| Formula | Space group | System | Method | Result |
|---|---|---|---|---|
| Ti6MoCo5 | Cmmm | (010) surface, 6.3 Å film | r2SCAN+rVV10 | surface energy per unit area 2.44 J/m^2 |
| In₅ZnPd₆ | C2/m, monoclinic | Co atom occupying a Pd lattice site (Co_Pd) (next to 7 In, 6 Pd and 1 Zn), 1 out of 12 | DFT (r2SCAN) | lattice parameter along the a axis 7.914 Å; cell length b 13.66 Å; lattice parameter c 4.544 Å; average bond length at the dopant site (14 nearest neighbors) 2.971 Å; ΔV/V (per-atom volumes) -0.699 % |
| AgTe3I | Pmna | S substituting for Te (3-fold site), 1 in 24 | DD-RSH-CAM | calculated width of the largest electronic gap close to EF 1.866 eV; calculated energy of the lowest unoccupied state relative to the highest occupied state 1.866 eV |
| InAl3P3As | Cm | (010) surface, 7.9 Å film | DFT (r2SCAN) | surface energy per unit area 0.88 J/m^2 |